AgCuAl2O4 in P-6m2; r2SCAN; ρ: 5.74 g cm⁻³; energy relative to competing phases: 27 meV per atom; cohesive energy E_c: 5.40 eV atom⁻¹
Ba3SiSe5 in P63mc, (10-11) surface; r2SCAN; surface formation energy: 0.41 J m-2
Ba2Sb2O7 in Imma; HSE06; computed smallest direct band-gap energy E_g,dir: 3.21 eV; computed band gap including spin-orbit coupling: 2.86 eV
Sm3Ir3O11 in Pn-3; r2SCAN (remark: 4f moments left out; the magnetic order is undecided); max. atomic moment: 0.51 μB; saturation magnetization: 0.00 T; ferromagnetic stabilization energy relative to the lowest competing magnetic order: -19 meV per magnetic atom
In2TeSe5 in P1; r2SCAN+rVV10; volume: 29.1 Å³/atom
Cs3AgI2 in P-3m1; r2SCAN; ρ: 3.70 g cm⁻³; energy relative to competing phases: 64 meV per atom; cohesive energy E_c: 2.36 eV atom⁻¹; density of states at the Fermi level: 0.10 per eV per atom
NiPd6Te in Fm-3m, u: 3.5, double counting: fixed, bands: pbesol, kelvin: 600; PBEsol+DMFT at 600 K with U = 3.5 eV and a fixed double counting, paramagnetic; paramagnetic DMFT band gap: 0.0 eV; m*/m_DFT from DMFT: 1.40; DMFT Sommerfeld coefficient per mole of formula units: 43.1 mJ/(mol K²); maximum single-axis long-lived local moment of the paramagnetic phase from DMFT: 0.50 μB; largest instantaneous local magnetic moment along one axis from DMFT: 1.09 μB
Hf2MoO6 in P-1; r2SCAN+U; incompressibility: 239 GPa
NaMnFeO3 in P1; r2SCAN+U; magnetic moment: 0.00 Bohr magnetons per atom
Co9Si4B2 in I-42m; PBEsol+DMFT at 600 K with a fixed double counting, paramagnetic; paramagnetic DMFT band gap: 0.0 eV; m*/m_DFT from DMFT: 1.46; DMFT Sommerfeld coefficient per mole of formula units: 53.4 mJ/(mol K²); largest instantaneous local magnetic moment along one axis from DMFT: 1.40 μB; maximum single-axis long-lived local moment of the paramagnetic phase from DMFT: 0.24 μB
ScCr2As2 in P4/nmm; r2SCAN+rVV10; max. atomic moment: 3.38 μB; saturation magnetization: 0.00 T; abs(P(E_F)): 0.00 %; ferromagnetic stabilization energy relative to the lowest competing magnetic order: -330 meV per magnetic atom
PtSnSe3 in Pnma, (001) surface; r2SCAN+rVV10; electron work function: 4.52 eV